First-principles data

H-passivated Ge(110) slab, one H per top Ge atom, with 4.4 HCl per square nanometre adsorbed on it (1.36 nm² slab cell) was studied in r2SCAN+rVV10 (remark: a rebuilt layer, which a real surface needn't reach; from a provisional projection), where its mean H-Ge ICOHP (added H bonded to 1 Ge) equals -6.09 eV and its mean H-Ge bond order ICOBI (added H bonded to 1 Ge) equals 0.92.